1. KCN5O2 in Cc, no. 9: SevenNet-0 (machine-learned potential) modulus of rigidity (Hill average) 3.84 GPa, VRH Young's modulus 10.19 GPa, Poisson's ratio ν_H in the Hill approximation 0.326, longitudinal wave speed c_L in a polycrystal 2.880 km/s, isotropic aggregate V_S 1.465 km/s, Debye temperature from elastic constants 194.9 K
2. Ti3Pd4Si4 in Immm: PET-OMat-S (machine-learned potential) modulus of rigidity (Hill average) 66.65 GPa, VRH Young's modulus 175.1 GPa, Poisson's ratio ν_H in the Hill approximation 0.314, longitudinal wave speed c_L in a polycrystal 6.032 km/s, isotropic aggregate V_S 3.142 km/s, Debye temperature from elastic constants 422.2 K
3. CaPdGe in P21/c, on the lattice of CaPdSi: MACE-MPA-0 (machine-learned potential) modulus of rigidity (Hill average) 30.88 GPa, VRH Young's modulus 81.76 GPa, Poisson's ratio ν_H in the Hill approximation 0.324, longitudinal wave speed c_L in a polycrystal 4.404 km/s, isotropic aggregate V_S 2.248 km/s, Debye temperature from elastic constants 277.0 K
4. ZrTa2Si2 (zirconium tantalum silicide) in P4/mbm, no. 127: MACE-MPA-0 (machine-learned potential) modulus of rigidity (Hill average) 110.0 GPa, VRH Young's modulus 269.4 GPa, elastic stiffness coefficient c11 291.9 GPa, elastic stiffness coefficient c12 68.53 GPa, elastic stiffness coefficient c13 116.3 GPa, elastic stiffness coefficient c33 287.1 GPa